Computed values

At the HSE06 (partly with r2SCAN force constants) + T-matrix and Boltzmann transport level, Ge substituting for B (GeB) in cubic boron monoarsenide in #216 (1×10²⁰ cm⁻³ of defects in the +1 charge state, neglecting phonon-carrier scattering) (remark: the same calculation in r2SCAN missed its lab check on dopants that give free carriers; from a small supercell, whose images affect the defect strongly) shows a lattice thermal conductivity at 300 K with a boundary scattering length of 20 nm of 20.0 W/(m·K), a lattice thermal conductivity at 300 K with a boundary scattering length of 100 nm of 57.5 W/(m·K) and a lattice thermal conductivity at 300 K with a boundary scattering length of 1000 nm of 124 W/(m·K).

According to r²SCAN, Al,Si-codoped polar orthorhombic (Pca2_1) ZrO2 with Al on 12.5% and Si on 6.25% of the cation sites and compensating vacancies on 3.12% of the O sites (fully relaxed, one Zr26Al4Si2O62 special quasirandom structure (SQS), single-domain, x_1 along the long axis and x_3 along P, with P referenced to fluorite) (remark: not checked against measurements; the polar phase is strongly distorted) has an elastic constant C44 of 64 GPa, an elastic constant C55 of 16 GPa and an elastic constant C66 of 65 GPa.

At the r2SCAN + T-matrix and Boltzmann transport level, P on O's site in ZnInGaO4 in R3m (ordered model, (3 Ga + 1 Zn)-coordinated O site, charge +1, P relaxed off the site, no free-carrier scattering, 1e20 defects/cm³) (remark: this method missed its lab check on dopants that give free carriers; the defect's scattering is probably a little low; the real, disordered material conducts heat much less well) shows a mean inverse phonon lifetime at 0.5 THz from defect-induced force-constant changes alone of 0.039 ns⁻¹, a mean inverse phonon lifetime at 1 THz from defect-induced force-constant changes alone of 0.78 ns⁻¹, a mean inverse phonon lifetime at 1.5 THz from defect-induced force-constant changes alone of 5.6 ns⁻¹, a mean inverse phonon lifetime at 2 THz from defect-induced force-constant changes alone of 40 ns⁻¹, a mean inverse phonon lifetime at 3 THz from defect-induced force-constant changes alone of 71 ns⁻¹ and a mean inverse phonon lifetime at 4 THz from defect-induced force-constant changes alone of 110 ns⁻¹.

At the r2SCAN-D4//PBE0-D3(BJ) level, the gas-phase reaction GeCl3(OSiMe3) → GeCl3 + OSiMe3 (remark: not checked against measurements) shows a bond dissociation enthalpy (BDE) at 298 K of 401.3 kJ mol⁻¹.